At the r2SCAN+SOC level, neutral Pd on the In site (PdIn) (site 2 of 2) in tetragonal Pt12PdIn3 (P4/mmm) (32-atom host supercell, chemical potentials taken from the elemental phases) (remark: doubtful: it includes the strain energy of another functional's geometry) shows a ΔEf of 1.43 eV.